Calculated properties

CH₃NC(CH₃)NCH₂ adsorbate on Ru(101̄5)
functional: rev-vdW-DF2
zero-point energy change on adsorption: 0.03 eV
net Bader charge on the adsorbate: -0.49 e
work function change on adsorption (one adsorbate per 1.35 nm²): -0.71 eV
highest harmonic wavenumber of the adsorbate: 3055 cm-1